First-principles data

[r²SCAN] tetragonal CdSc2H2 [No. 139]: mass per unit volume = 4.87 g cm⁻³, energy above the convex hull of competing phases = -33 meV atom⁻¹, cohesive energy = 3.37 eV per atom, DOS at the Fermi level = 0.28 per eV per atom
[r²SCAN] orthorhombic Sc4TeS2 [No. 63]: mass per unit volume = 4.32 g cm⁻³, energy above the convex hull of competing phases = 26 meV atom⁻¹, cohesive energy = 5.06 eV per atom, DOS at the Fermi level = 0.60 per eV per atom
[r²SCAN] hexagonal Mn2Ge [No. 194]: mass per unit volume = 7.01 g cm⁻³, energy above the convex hull of competing phases = 29 meV atom⁻¹, cohesive energy = 3.60 eV per atom, DOS at the Fermi level = 0.41 per eV per atom
[r²SCAN] Cd4MnS5 [R3m]: mass per unit volume = 4.49 g cm⁻³, energy above the convex hull of competing phases = 13 meV atom⁻¹, cohesive energy = 3.09 eV per atom
[PBEsol] hexagonal NbTh2B6C3 [No. 191]: mass per unit volume = 8.45 g cm⁻³, energy above the convex hull of competing phases = -16 meV atom⁻¹, DOS at the Fermi level = 0.27 per eV per atom
[r²SCAN] tetragonal ZnCu2Cl4 [No. 121]: mass per unit volume = 3.66 g cm⁻³, energy above the convex hull of competing phases = 27 meV atom⁻¹, cohesive energy = 2.98 eV per atom
[r²SCAN] cubic Ba4NaB3N6 [No. 229]: mass per unit volume = 4.62 g cm⁻³, energy above the convex hull of competing phases = -39 meV atom⁻¹, cohesive energy = 5.22 eV per atom [observed: density 4.61 g/cm³ (cubic, calculated from X-ray cell)]
[r²SCAN] orthorhombic Ni4ZrHf2Si4 [No. 71]: mass per unit volume = 8.62 g cm⁻³, energy above the convex hull of competing phases = -16 meV atom⁻¹, cohesive energy = 5.97 eV per atom, DOS at the Fermi level = 0.17 per eV per atom
[r2SCAN+rVV10] rhombohedral BiYO3 [No. 161]: mass per unit volume = 7.41 g cm⁻³, energy above the convex hull of competing phases = 62 meV atom⁻¹, cohesive energy = 5.68 eV per atom
[r²SCAN] L10 NiCo [No. 123]: mass per unit volume = 9.19 g cm⁻³, energy above the convex hull of competing phases = 12 meV atom⁻¹, cohesive energy = 4.70 eV per atom, DOS at the Fermi level = 0.62 per eV per atom
[r²SCAN] orthorhombic Ni4Sr3Li3N4 [No. 71]: mass per unit volume = 4.08 g cm⁻³, energy above the convex hull of competing phases = -23 meV atom⁻¹, cohesive energy = 3.99 eV per atom, DOS at the Fermi level = 0.41 per eV per atom
[r²SCAN] A15 SnTa3: mass per unit volume = 14.82 g cm⁻³, energy above the convex hull of competing phases = 0 meV atom⁻¹, cohesive energy = 6.87 eV per atom, DOS at the Fermi level = 1.21 per eV per atom
[r²SCAN] tetragonal ordered Sn0.5Si0.5O2 [No. 82]: mass per unit volume = 3.28 g cm⁻³, energy above the convex hull of competing phases = 238 meV atom⁻¹, cohesive energy = 5.42 eV per atom
[r²SCAN] cubic hafnium oxysulfide (HfOS) [No. 198]: mass per unit volume = 8.21 g cm⁻³, energy above the convex hull of competing phases = -4 meV atom⁻¹, cohesive energy = 6.86 eV per atom
[r²SCAN] CaBeAs2 [Fmm2]: mass per unit volume = 4.31 g cm⁻³, energy above the convex hull of competing phases = 22 meV atom⁻¹, DOS at the Fermi level = 0.02 per eV per atom
[r²SCAN] cubic Sn3Sc4 [No. 220]: mass per unit volume = 5.31 g cm⁻³, energy above the convex hull of competing phases = 13 meV atom⁻¹, cohesive energy = 4.40 eV per atom, DOS at the Fermi level = 0.18 per eV per atom
[r²SCAN] Ag2F5 [P-1]: mass per unit volume = 5.30 g cm⁻³, energy above the convex hull of competing phases = -5 meV atom⁻¹, cohesive energy = 2.68 eV per atom
[r²SCAN] ZrTa2B6 [P6/mmm]: mass per unit volume = 10.11 g cm⁻³, energy above the convex hull of competing phases = 38 meV atom⁻¹, cohesive energy = 7.34 eV per atom, DOS at the Fermi level = 0.24 per eV per atom
[r²SCAN] Sc4SeS3 [Cmmm]: mass per unit volume = 4.01 g cm⁻³, energy above the convex hull of competing phases = 32 meV atom⁻¹, cohesive energy = 5.48 eV per atom, DOS at the Fermi level = 0.46 per eV per atom
[r²SCAN] orthorhombic Ni2Zr2Hf3 [No. 65]: mass per unit volume = 10.35 g cm⁻³, energy above the convex hull of competing phases = 103 meV atom⁻¹, cohesive energy = 5.88 eV per atom, DOS at the Fermi level = 1.07 per eV per atom
[r2SCAN+rVV10] anti-Ruddlesden-Popper Sr4Sb2O [No. 139]: mass per unit volume = 4.79 g cm⁻³, energy above the convex hull of competing phases = -78 meV atom⁻¹, cohesive energy = 4.16 eV per atom
[r²SCAN] calcium ferrite-type strontium indate: mass per unit volume = 6.81 g cm⁻³, energy above the convex hull of competing phases = -65 meV atom⁻¹, cohesive energy = 4.81 eV per atom
[r²SCAN] B27 CuY: mass per unit volume = 5.89 g cm⁻³, energy above the convex hull of competing phases = -39 meV atom⁻¹, cohesive energy = 4.25 eV per atom, DOS at the Fermi level = 0.63 per eV per atom
[r²SCAN] hexagonal Al6FeGe2 [No. 189]: mass per unit volume = 4.24 g cm⁻³, energy above the convex hull of competing phases = 81 meV atom⁻¹, cohesive energy = 3.80 eV per atom, DOS at the Fermi level = 0.18 per eV per atom